DFT results

crystal  symmetry  case  functional  remark  result
monoclinic zirconium(IV) oxide  P2$_{1}$/c, monoclinic  N–F defect pair (NO–FO), charge +1, spin 1/2, on the O site with 3 Zr at a mean 2.09 Å and the O site with 3 Zr at a mean 2.09 Å, about C1 symmetry, nucleus: O with 3 Zr at 2.06 to 2.15 Å, 2.87 Å from the atom with the most spin  PBEsol on HSE06 geometries  this charge is never the stable one  isotropic ¹⁷O hyperfine coupling a -3.38 MHz; axial ¹⁷O hyperfine coupling b (A∥ = a + 2b) -4.88 MHz; net spin on the atom (in its Voronoi cell) 0.031 electrons
ordered Hf$_{0.5}$Zr$_{0.5}$O$_{2}$  Pc, monoclinic  Ta–Al defect pair (TaHf–AlHf), polar orthorhombic phase, Hf and Zr in alternate (001) planes, charge +1, spin 1/2, about C1 symmetry, nucleus: O with 1 Al at 1.95 Å, 1 Zr at 2.37 Å and 1 Hf at 2.47 Å, with the most spin  DD-PBE0 on HSE06 geometries  -  isotropic ¹⁷O hyperfine coupling a -44.0 MHz; axial ¹⁷O hyperfine coupling b (A∥ = a + 2b) -117 MHz; quadrupole coupling eQVzz/h of ¹⁷O -12.5 MHz; net spin on the atom (in its Voronoi cell) 0.768 electrons
alpha-Al2O3  R-3c  C on O's site next to Ca on Al's site, charge -1, spin 1, about C1 symmetry, nucleus: O with 4 Al at 1.85 to 2.01 Å, 2.63 Å from the atom with the most spin  r2SCAN on HSE06 geometries  in a test radical the isotropic part was over 25% off the all-electron value  isotropic ¹⁷O hyperfine coupling a -13.6 MHz; axial ¹⁷O hyperfine coupling b (A∥ = a + 2b) -4.38 MHz
polar orthorhombic hafnium(IV) oxide  Pca2$_{1}$, orthorhombic  Mg substituting for Hf (MgHf), charge -1, spin 1/2, about C1 symmetry, nucleus: O with 3 Hf at 2.05 to 2.14 Å, 2.83 Å from the atom with the most spin  DD-PBE0 on HSE06 geometries  this charge is never the stable one; the electron may be partly the host's own  isotropic ¹⁷O hyperfine coupling a -3.15 MHz; axial ¹⁷O hyperfine coupling b (A∥ = a + 2b) -3.25 MHz; quadrupole coupling eQVzz/h of ¹⁷O -1.11 MHz; net spin on the atom (in its Voronoi cell) 0.016 electrons
periclase (magnesium monoxide)  -  Cr substituting for Mg (CrMg), charge 0, spin 2, about D4h symmetry, nucleus: O with 1 Cr at 2.07 Å and 5 Mg at 2.12 to 2.13 Å, 2.07 Å from the atom with the most spin, mean of 2 alike  PBEsol on HSE06 geometries  -  isotropic ¹⁷O hyperfine coupling a 1.49 MHz; axial ¹⁷O hyperfine coupling b (A∥ = a + 2b) 1.08 MHz; quadrupole coupling eQVzz/h of ¹⁷O -1.50 MHz; net spin on the atom (in its Voronoi cell) 0.040 electrons
beta-gallium sesquioxide  -  O–In defect pair (O$_{i}$–In$_{Ga}$), charge -1, spin 1/2, on the Ga site with 6 O at a mean 2.00 Å, about C1 symmetry, nucleus: O with 2 Ga at 2.02 to 2.10 Å, 2 O at 2.15 to 2.16 Å and 1 In at 2.29 Å, part of the defect and with the most spin  r2SCAN on HSE06 geometries  this charge is never the stable one; in a test radical the isotropic part was over 25% off the all-electron value  isotropic ¹⁷O hyperfine coupling a -80.2 MHz; axial ¹⁷O hyperfine coupling b (A∥ = a + 2b) -106 MHz
hexagonal lanthanum sesquioxide  -  Ti substituting for La (TiLa), charge +2, spin 1/2, about Cs symmetry, nucleus: O with 4 La at 2.37 to 2.44 Å, 2.96 Å from the atom with the most spin, mean of 2 alike  PBEsol on HSE06 geometries  -  isotropic ¹⁷O hyperfine coupling a -2.20 MHz; axial ¹⁷O hyperfine coupling b (A∥ = a + 2b) -7.15 MHz; quadrupole coupling eQVzz/h of ¹⁷O -1.01 MHz; net spin on the atom (in its Voronoi cell) 0.045 electrons